Calculated properties

At the r2SCAN level, Mg2VP3N8 (space group R3) shows a total magnetic moment per atom of 0.00 μB/atom.

According to r2SCAN+rVV10, Cd2ZnTe3 (space group P4_2/mmc) has a total magnetic moment per atom of 0.00 μB/atom.

According to r2SCANh, Ag3Sn2Ge3P6 (space group I-43m) has a total magnetic moment per atom of 0.00 μB/atom.

According to r2SCAN, La3Sc2Ga3O12 (space group Ia-3d) has a total magnetic moment per atom of 0.00 μB/atom.

At the r2SCAN level, K2InGaSn4 (space group Cc) shows a total magnetic moment per atom of 0.00 μB/atom.

At the r2SCAN level, Ga8Ge2O15 (space group C2/m) shows a total magnetic moment per atom of 0.00 μB/atom.

At the r2SCAN level, WRuB4 (space group P-6m2) shows a total magnetic moment per atom of 0.00 μB/atom.

According to HSE06+D3, As2Se3 (space group R-3m) has a total magnetic moment per atom of 0.00 μB/atom.

According to r2SCAN+rVV10, Cu7Ni2Te12 (space group P-31m) has a total magnetic moment per atom of 0.00 μB/atom.

At the HSE06 level, YCuTe2 (space group P3m1) shows a total magnetic moment per atom of 0.00 μB/atom.

At the r2SCAN level, Cu2ZnTiS4 (space group I-4) shows a total magnetic moment per atom of 0.00 μB/atom.

According to HSEsol, rutile HfO2 has a total magnetic moment per atom of 0.00 μB/atom.

At the r2SCAN+U level, ZnNi3O4 (space group Pm-3m) shows a total magnetic moment per atom of 0.00 μB/atom.

According to r2SCAN+rVV10, CoRhSe3 (space group R-3) has a total magnetic moment per atom of 0.00 μB/atom.

At the r2SCAN level, SnGe3O8 (space group Immm) shows a total magnetic moment per atom of 0.00 μB/atom.

At the PBEsol level, Dy2HfRu3 (space group P4/mmm) (remark: 4f moments left out) shows a total magnetic moment per atom of 0.00 μB/atom.